DFT results

Compound & Case & Functional & Remark & Absolute IR intensity A per cell (E-field perpendicular to the surface) [km/mol] \\
\hline
SiO$_{2}$(101) (α-cristobalite, 4.9 single silanols/nm²) & band of the antisymmetric Ru-C stretch of C bonded to O and Ru (one mode per cell) at the reacting site after the step O-Ru(C5H5)(CO)2* + H2O → O-Ru(OH)(CO)2* + CpH (earlier: RuCpEt(CO)2 binds at O-H and loses Et as C2H6), in-plane cell area of 1.6 nm² & r2SCAN+rVV10 & not checked against measurements; the product may have lower forms; less sure, as it couples to atoms that were held & 0.6 \\